{"compound": "amorphous TiO2 (4.1 OH per nm²) that has undergone O-H* + MoO2Cl2 → O-MoO2Cl* + HCl", "system": "reaction MoO2Cl* + H2 → MoHOCl(OH)*, 1.46 nm² supercell", "method": "optB88-vdW//r2SCAN+rVV10", "remark": "not checked against measurements; one patch of a glass that a learned potential made; the precursor's own reaction is doubtful", "activation barrier (from the adsorbed state) [eV]": 1.62, "transition-state energy (relative to the separated reactants) [eV]": 1.56, "reaction energy (from the separated reactants to the adsorbed products) [eV]": 0.24}
{"compound": "Si(100)(2×1)-H, one H atop each dimer atom", "system": "etch step (*Si)2(*SiH)SiH + HBr(g) → (*Si)2SiHBr + *SiH2 (HBr breaking the Si-Si dimer bond), 1.18 nm² surface cell", "method": "RPBE//r2SCAN+rVV10", "remark": "r2SCAN+rVV10 missed its lab check on barriers", "activation barrier (from the adsorbed state) [eV]": 1.35, "transition-state energy (relative to the separated reactants) [eV]": 1.43, "reverse barrier [eV]": 1.86, "overall barrier (largest rise from any state to a later one) [eV]": 1.43}
{"compound": "α-cristobalite SiO2(101) with 4.9 F per nm²", "system": "ligand transfer F* + SiCl(CH3)3 → Cl* + SiF(CH3)3, which hands Cl to a top Si atom (originally bonded to 3 O and 1 F), 1.63 nm² cell", "method": "rev-vdW-DF2//r2SCAN+rVV10", "remark": "r2SCAN+rVV10 missed its lab check on barriers", "activation barrier (from the adsorbed state) [eV]": 1.83, "transition-state energy (relative to the separated reactants) [eV]": 1.46, "reverse barrier (from the adsorbed products) [eV]": 1.60, "overall barrier (largest rise from any state to a later one, desorption included) [eV]": 1.83}
{"compound": "amorphous Si3N4 with 4.3 NH2 and 4.3 NH per nm²", "system": "reaction C6H4N3* + H2O → benzotriazole + OH* at a full inhibitor layer of benzotriazole (bound by benzotriazole + NH2* → C6H4N3* + NH3; 3.4 per nm²), 1.16 nm² cell", "method": "r2SCAN+rVV10", "remark": "this method missed its lab check on layers' densities and losses; its edge-sharing tetrahedra may be unusually reactive; one patch of a glass that a learned potential made; the saddle covers only part of the step; the slab has a lower form; the top comes before the co-reactant splits", "activation barrier (from the adsorbed state) [eV]": 1.76, "transition-state energy (relative to the separated reactants) [eV]": 1.11}
{"compound": "otherwise H-covered Si(001)-2×1 with rebonded SB steps", "system": "reaction Ge2H6(g) → GeH3* + GeH3* (dissociative adsorption; GeH3 goes to the Ge atom and GeH3 to the Si atom) at two neighbouring rebonded atoms at a step's foot (bare Si and bare Ge), 4.73 nm² cell", "method": "RPBE//r2SCAN+rVV10", "remark": "r2SCAN+rVV10 missed its lab check on barriers", "activation barrier (from the adsorbed state) [eV]": 0.70, "transition-state energy (relative to the separated reactants) [eV]": 0.62}
{"compound": "native copper oxide modeled as Cu2O(100) with 5.6 bridging OH nm⁻²", "system": "reaction O-H* + Ru(cymene)(chd) → O-Ru(chd)(cymene·H)* (Ru(cymene)(chd) = (1,3-cyclohexadiene)(p-cymene)ruthenium), 1.43 nm² supercell", "method": "optB88-vdW//r2SCAN+rVV10", "remark": "r2SCAN+rVV10 missed its lab check on barriers; a lower path may exist; crowded by its periodic images", "activation barrier (from the adsorbed state) [eV]": 1.83}
{"compound": "amorphous Al2O3 film surface with an areal OH density of 7.2/nm²", "system": "reaction O-H* + RuCpEt(CO)2 → O-RuEt(CO)2* + CpH (RuCpEt(CO)2 = dicarbonyl(cyclopentadienyl)(ethyl)ruthenium), 1.11 nm² supercell", "method": "rev-vdW-DF2//r2SCAN+rVV10", "remark": "r2SCAN+rVV10 missed its lab check on barriers; a higher saddle may lie on the way; includes a surface proton's move; one patch of a glass that a learned potential made; the slab has a lower form", "activation barrier (from the adsorbed state) [eV]": 1.33}
{"compound": "otherwise clean GaN(10-10), with one Al atom in the nearest like top site that isn't bonded to the site", "system": "reaction CH3* + H* → CH4(g) (recombinative desorption) at two bonded surface atoms (Ga-CH3 and N-H), 1.32 nm² cell", "method": "r2SCAN+rVV10", "remark": "this method missed its lab check on barriers", "activation barrier [eV]": 2.40, "reverse barrier (from the adsorbed products) [eV]": 1.00}
{"compound": "Ru(0001) (clean surface)", "system": "reaction SiMe2(NMe2)2 → SiMe2(NMe2)* + NMe2* (SiMe2(NMe2)2 = bis(dimethylamino)dimethylsilane), 1.01 nm² supercell", "method": "rev-vdW-DF2//r2SCAN+rVV10", "remark": "r2SCAN+rVV10 missed its lab check on barriers", "activation barrier (from the adsorbed state) [eV]": 0.62, "transition-state energy (relative to the separated reactants) [eV]": -1.00}
{"compound": "clean TiN (100) facet", "system": "reaction [C5H7O2]* + Ru(chd)(CO)3 → [C5H7O2]Ru(chd)(CO)2* + CO (Ru(chd)(CO)3 = tricarbonyl(1,3-cyclohexadiene)ruthenium) at a full inhibitor layer of acetylacetone (enol) (bound by Hacac → C5H7O2* + ½ H2; 3.4 per nm²), less one molecule per cell,, 1.78 nm² supercell", "method": "rev-vdW-DF2//r2SCAN+rVV10", "remark": "not checked against measurements; from a constrained structure, not a true saddle; its electronic state is in doubt", "activation barrier (from the adsorbed state) [eV]": 2.64}
{"compound": "Cu(111) (clean surface)", "system": "reaction C4H9S* → C4H8 + SH* at a full inhibitor layer of butanethiol (bound by BuSH → C4H9S* + ½ H2; 6.1 per nm²), 1.48 nm² supercell", "method": "r2SCAN+rVV10", "remark": "this method missed its lab check on layers' densities and losses; a higher saddle may lie on the way; its electronic state is in doubt", "activation barrier [eV]": 2.07}
{"compound": "Mo(110) (clean surface)", "system": "reaction CHO2* → H* + CO2 at a full inhibitor layer of HCOOH (bound by HCOOH → CHO2* + ½ H2; 7.2 per nm²), 1.54 nm² supercell", "method": "r2SCAN+rVV10", "remark": "this method missed its lab check on layers' densities and losses; a higher saddle may lie on the way", "activation barrier [eV]": 1.57}
{"compound": "OH-covered a-Ta2O5 with 4.7 OH nm⁻²", "system": "reaction O-HfCl3* + H2O → O-HfCl2(OH)* + HCl (co-reactant's ligand exchange; following O-H* + HfCl4 → O-HfCl3* + HCl; the grafted Hf is bonded to two O and one OH of the surface), 1.27 nm² surface cell", "method": "RPBE//r2SCAN+rVV10", "remark": "r2SCAN+rVV10 missed its lab check on barriers; a lower path may exist; one patch of a glass that a learned potential made; other bonds change too; the barrier may be largely the molecule's release from another site", "activation barrier (from the adsorbed state) [eV]": 0.59, "transition-state energy (relative to the separated reactants) [eV]": 0.22, "reverse barrier (from an intermediate) [eV]": 0.62, "overall barrier (largest rise from any state to a later one, desorption included) [eV]": 0.66}
{"compound": "monoclinic HfO2(-111) ALD starting surface with 2.3 terminal hydroxyls and 2.3 bridging hydroxyls (OH) per nm²", "system": "reaction O-H* + Ir(acac)3 → O-Ir(acac)2* + Hacac (first ligand exchange), 1.31 nm² surface cell", "method": "rev-vdW-DF2//r2SCAN+rVV10", "remark": "r2SCAN+rVV10 missed its lab check on barriers; crowded by its periodic images", "activation barrier (from the adsorbed state) [eV]": 1.67, "reverse barrier (from the adsorbed state) [eV]": 2.35}
{"compound": "(100)-oriented NiO with a clean surface", "system": "etch step *Ni + *OH + HCl(g) → *Ni-Cl + H2O(g) (HCl turning OH into H2O; once the site has reacted with 1 HCl), 1.38 nm² surface cell", "method": "HSE06-D3(BJ)//r2SCAN+rVV10", "remark": "not checked against measurements; a barrierless path may exist; no Hubbard U", "activation barrier (from the adsorbed state) [eV]": 0.75, "transition-state energy (relative to the separated reactants) [eV]": 0.16, "reverse barrier (from the adsorbed products) [eV]": 0.10}
{"compound": "hydroxylated monoclinic ZrO2(-111), with 4.5 bridging OH per nm²", "system": "reaction SiMe3(NMe2) → SiMe3* + NMe2* (SiMe3(NMe2) = (dimethylamino)trimethylsilane), 1.33 nm² cell", "method": "HSE06-D3(BJ)//r2SCAN+rVV10", "remark": "r2SCAN+rVV10 missed its lab check on barriers; includes a rearrangement of the surface; the saddle may be that of another motion", "activation barrier (from the adsorbed state) [eV]": 1.31}
{"compound": "otherwise bare Si(001)-2×1 with one P atom in the nearest like top site that isn't bonded to the site", "system": "reaction Cl* + H* → HCl(g) (recombinative desorption) at neighbouring atoms of two dimers in one row (Si-Cl and Si-H), 2.36 nm² surface cell", "method": "r2SCAN+rVV10", "remark": "this method missed its lab check on barriers; a lower path may exist; no saddle was found", "activation barrier [eV]": 2.86}
{"compound": "slab of Ge(111) whose top-layer atoms are each capped with one H", "system": "etch step (*Ge)3GeH + H2O(g) + NH3(g) → (*Ge)3Ge(OH) + H2(g) + NH3(g) (H2O replacing H, with NH3 as the proton's relay), 1.25 nm² surface cell", "method": "HSE06-D3(BJ)//r2SCAN+rVV10 with a ωB97M-V cluster correction", "remark": "r2SCAN+rVV10 missed its lab check on barriers", "activation barrier (from the adsorbed state) [eV]": 1.66, "transition-state energy (relative to the separated reactants) [eV]": 1.14, "reverse barrier (from the adsorbed products) [eV]": 1.37}
{"compound": "RuAl(110) with 4.0 F per nm² on its terrace", "system": "etch step *AlF + *F → AlF2(g) (the Al is an adatom, and takes F from the terrace), 1.00 nm² cell", "method": "r2SCAN+rVV10", "remark": "not checked against measurements; a higher saddle may lie on the way; r2SCAN+rVV10's magnetism here may be an artefact", "activation barrier [eV]": 0.14}
{"compound": "a-Si2N2O with NH2, OH and NH surface densities of 1.7, 3.4 and 3.4 nm⁻²", "system": "reaction O-H* + SiMe3(NMe2) → O-SiMe3* + HNMe2 (SiMe3(NMe2) = (dimethylamino)trimethylsilane), 1.18 nm² supercell", "method": "optB88-vdW//r2SCAN+rVV10", "remark": "r2SCAN+rVV10 missed its lab check on barriers; its edge-sharing tetrahedra may be unusually reactive; one patch of a glass that a learned potential made; the slab has a lower form", "activation barrier (from the adsorbed state) [eV]": 0.47, "transition-state energy (relative to the separated reactants) [eV]": -0.47}